First-principles data

crystal & space group & system & functional & remark & result \\
\hline
β-gallium sesquioxide & C2/m, #12 & nearest-neighbor Oᵢ–Oᵢ pair, q = -2 & DFT-r2SCAN & such values missed their lab check, which had only other elements & Ga 2p binding-energy shift from the defect-free crystal in the initial-state approximation (average of 2 atoms 2.3 Å from the defect center) -0.95 eV; Ga 2p binding-energy shift from the defect-free crystal in the initial-state approximation (average of 2 atoms 2.4 Å from the defect center) -0.38 eV; Ga 2p binding-energy shift from the defect-free crystal in the initial-state approximation (average of 2 atoms 3.0 Å from the defect center) -0.56 eV \\
wurtzite gallium mononitride & P6₃mc, #186 & nearest-neighbor P_{N}–Gaᵢ pair, q = +1 & DFT-r2SCAN & such values missed their lab check, which had only other elements & initial-state ΔBE(Ga 2p) vs. defect-free crystal (single atom at r = 3.2 Å from defect center) 0.93 eV; initial-state ΔBE(Ga 2p) vs. defect-free crystal (single atom at r = 3.4 Å from defect center) 0.71 eV \\